Task: estimate the EAM (force field) result for Pt₄Ag₅ (space group No. 139) (remark: without LO-TO splitting).
Answer: highest zone-center phonon frequency 182 cm⁻¹

Task: estimate the PBEsol result for Ti₂Zn₅Si (space group No. 55) (remark: without LO-TO splitting).
Answer: highest zone-center phonon frequency 370 cm⁻¹

Q: What does PBEsol give for HfGeSi₂O₈ (space group No. 35) (remark: without LO-TO splitting)?
A: The highest zone-center phonon frequency is 882 cm⁻¹.

Q: What does MEAM (force field) give for Mn₅Co (space group No. 189) (remark: without LO-TO splitting)?
A: The highest zone-center phonon frequency is 240 cm⁻¹.

Task: estimate the Stillinger-Weber (force field) result for CdHg2SSe2 (space group Cmc21) (remark: without LO-TO splitting).
Answer: highest zone-center phonon frequency 352 cm⁻¹

Q: What does PBEsol give for TiMoSi (space group Pnma) (remark: without LO-TO splitting)?
A: The highest zone-center phonon frequency is 464 cm⁻¹.

Q: What does PET-OMat-S (machine-learned potential) give for NbIr4Al5 (space group P4/mmm) (remark: without LO-TO splitting)?
A: The highest zone-center phonon frequency is 423 cm⁻¹.

Q: What does SevenNet-l3i5 (machine-learned potential) give for Ir2CoZn (space group P4mm) (remark: without LO-TO splitting)?
A: The highest zone-center phonon frequency is 230 cm⁻¹.

Q: What does MACE-MPA-0+D3(BJ) (machine-learned potential) give for GaSBr (space group No. 31) (remark: without LO-TO splitting)?
A: The highest zone-center phonon frequency is 347 cm⁻¹.

Task: estimate the EAM (force field) result for PtPd3Ag2 (space group P21/m) (remark: without LO-TO splitting).
Answer: highest zone-center phonon frequency 208 cm⁻¹

Task: estimate the PBEsol result for NaBaAgSnSe₄ (space group No. 82) (remark: without LO-TO splitting).
Answer: highest zone-center phonon frequency 230 cm⁻¹

Q: What does PET-MAD-S 1.6 (machine-learned potential) give for La₃As₂S (space group No. 164) (remark: without LO-TO splitting)?
A: The highest zone-center phonon frequency is 220 cm⁻¹.